With DD-RSH-CAM, we obtain for P substituting for O (P$_{O}$) in ZnO (zinc oxide) (remark: the host's gap may be too wide; this method missed its lab check) a transition level ε(0/4+) measured from the VBM of 2.53 eV, a transition level ε(0/4+) measured down from the CBM of 1.41 eV, a transition level ε(1−/0) measured from the VBM of 2.75 eV and a transition level ε(1−/0) measured down from the CBM of 1.19 eV. In the lab, ZnO (P63mc) shows a defect level above the valence band of 123 meV (for P, acceptor, photoluminescence) and a defect level above the valence band of 130 meV (for P, acceptor, O site). With r2SCAN with HSE06 band edges, we obtain for interstitial Pd in β-Ga2O3 (C2/m) (remark: a lower state may be missing; less sure for a partly filled d or f shell; an unsure finite-size correction; the host's gap may be too narrow) a transition level ε(2+/4+) measured from the VBM of 1.27 eV and a transition level ε(2+/4+) measured down from the CBM of 2.93 eV. Calculations on the N_O defect in a-In-Ga-Zn-O with a cation ratio of In:Ga:Zn = 3:1:1 (oxygen position formerly bound to one gallium (1.83 Å) and two indium atoms (2.07, 2.20 Å)) with r2SCAN (remark: a learned potential made the glass; not checked against measurements, and a related check on crystals missed; one site in one model; in a larger cell the conduction band may take its electrons) yield a transition level ε(1−/1+) measured from the VBM of 0.92 eV. With HSE06, we obtain for B adsorbed on free-standing single-layer 2H-WS$_{2}$ (remark: such values missed their lab check) a transition level ε(1+/2+) measured from the VBM of -0.38 eV, a transition level ε(1+/2+) measured down from the CBM of 2.74 eV and an absolute (+2/+1) transition level (vacuum level = 0) of -6.50 eV. Calculations on the F–W complex (F$_{i}$–W$_{In}$) in InGaZnO$_{4}$ (IGZO) (No. 10) (cation-ordered structure, lowest-energy configuration for each charge state) with DD-r2SCAN (remark: not checked against measurements) yield a transition level ε(1+/2+) measured from the VBM of 2.73 eV, a pressure coefficient of the (+2/+1) transition level relative to the valence band maximum of -20 meV/GPa and a pressure coefficient of the (+2/+1) transition level relative to the conduction band, as depth below the CBM of 43 meV/GPa. With G0W0@r2SCAN + r2SCAN+rVV10 relaxation energies, we obtain for Ti on Mo's site in 2H-MoS2 (P63/mmc) (remark: not converged with the cell's size; less sure for a partly filled d or f shell; not checked against measurements) a transition level ε(1−/0) measured from the VBM of 0.33 eV. Calculations on the N_O defect in a-In-Ga-Zn-O with a cation ratio of In:Ga:Zn = 1:1:2 (3-fold O site, pre-defect distances 1.79/1.85 Å to Ga and 1.94 Å to Zn) with r2SCAN (remark: a learned potential made the glass; not checked against measurements, and a related check on crystals missed; one site in one model) yield a transition level ε(1−/1+) measured from the VBM of 0.68 eV. Calculations on a carbon divacancy (V$_{C}$–V$_{C}$) in 4H-silicon carbide (on two quasi-cubic C lattice sites, total spin moment 0 μB in the 0 charge state and 1 μB in the -1 charge state) with HSE06 yield a transition level ε(1−/0) measured from the VBM of 2.38 eV and a transition level ε(1−/0) measured down from the CBM of 0.76 eV.